Simulation summary

Compound & System & Theory & Remark & Formation energy change ΔE$_{form}$ at the VBM for defect charge +1 and a -1.5% hydrostatic change in cell volume [meV] & Formation energy change ΔE$_{form}$ at the VBM for defect charge +1 and a +1.5% hydrostatic change in cell volume [meV] & Formation enthalpy change of the defect in charge state +1 with -2% equibiaxial strain in the (001) plane, Fermi energy at the valence-band edge [meV] & Formation enthalpy change of the defect in charge state +1 with +2% equibiaxial strain in the (001) plane, Fermi energy at the valence-band edge [meV] & Formation enthalpy change of the defect in charge state +1 with uniaxial loading along [100] to -1% strain, preferred orientation, Fermi energy at the valence-band edge [meV] & Formation enthalpy change of the defect in charge state +1 with uniaxial loading along [100] to +1% strain, preferred orientation, Fermi energy at the valence-band edge [meV] \\
\hline
wurtzite gallium nitride & B$_{Ga}$–Ga$_{i}$, in its lowest form at each charge & DFT-HSE06 & not checked against measurements & 264 & -258 & 690 & -536 & 92 & -111 \\